According to DFT-r2SCAN, AlIn2N3 (P3m1) (-3% biaxial strain in the (0001) plane, other dimensions held) has a computed direct band gap of 0.729 eV.

According to GW (G0W0@r²SCAN), AgBr4Cu2K (I222) has a computed direct band gap of 3.793 eV.

At the DFT-PBEsol level, CsLiNaS4Ta (I-4) shows a computed direct band gap of 2.551 eV.

At the DFT-HSE06 level, O2Sn (Pnma) shows a computed direct band gap of 3.286 eV. In the lab, O2Sn (rutile, P42/mnm) shows a band gap of 3.59 eV.